Calculated properties

According to DFT-r2SCAN, HfTi2PdNi3P4 (space group Pm) (at 6 GPa) has a lattice constant a of 6.075 Å, a lattice constant b of 3.583 Å, a lattice constant c of 6.921 Å, a density of 7.502 g/cm³, a mean distance to the nearest neighbour of 2.315 Å and a shortest distance from Ni to its first shell of neighbours of 2.203 Å.
According to DFT-r2SCAN, Fe4Pd3Pt2 (space group Imm2) has a lattice constant a of 3.897 Å, a lattice constant b of 8.164 Å, a lattice constant c of 7.930 Å, a density of 12.28 g/cm³ and a mean distance to the nearest neighbour of 2.574 Å.
At the r2SCAN+D3(BJ) level, Hf2Sn3S4Se6 (space group P3m1) shows a lattice constant a of 3.734 Å, a lattice constant c of 30.51 Å, a density of 5.926 g/cm³ and a mean distance to the nearest neighbour of 2.631 Å.
At the DFT-r2SCAN level, Mg3ZnV2O8 (space group R-3m) (+2.4% uniaxial strain along [0001]) shows a lattice constant a of 5.881 Å, a lattice constant c of 14.69 Å, a density of 4.168 g/cm³, a mean distance to the nearest neighbour of 1.897 Å, a shortest distance from Zn to its first shell of neighbours of 2.101 Å and a longest distance from Zn to its first shell of neighbours of 2.101 Å.